r2SCAN shifted to the HSE06 gap gives MgP (space group P42/mnm) a refractive index at 589 nm (across c) of 2.99 and a refractive index at 589 nm (along c) of 2.86.